Computed values

Within rVV10, C4H8CuN2O4 [P21/c] (at 2 GPa) is found to have a net magnetic moment of 0.05 μB/atom.
Within SOGGA, the lanthanum ruthenium silicide La3RuSi [No. 221] is found to have a volume of 29.5 Å³/atom.
Pt3Si [Pm-3m] was studied in MACE-MPA-0 (machine-learned potential), where its shear modulus (Hill average) equals 67.94 GPa, its Young's modulus (Hill average) equals 187.1 GPa, its elastic constant C11 equals 334.4 GPa, its elastic constant C12 equals 212.6 GPa, its elastic constant C44 equals 73.04 GPa and its Poisson's ratio (Hill average) equals 0.377.
the scandium cobalt arsenide Sc2CoAs [No. 38] was studied in DFT-HSE06, where its volume equals 17.2 Å³/atom.